DFT results

Calculations on Ru2Zr3Si4 [C2/m] with DFT-r2SCAN yield an a-axis lattice constant of 10.17 Å, a lattice parameter b of 4.016 Å, a c-axis length of 7.715 Å, a theoretical density of 6.606 g/cc, a mean NN distance of 2.483 Å and a lattice angle β of the conventional cell of 110.3 deg. Calculations on an I_Se center in TiSe [P-6m2] (1 in every 18 substituted) with DFT-r2SCAN yield an a-axis lattice constant of 3.437 Å, a c-axis length of 3.393 Å, an average of the 6 shortest interatomic distances from the doping site of 2.713 Å and a change in cell volume per atom of 1.516 %.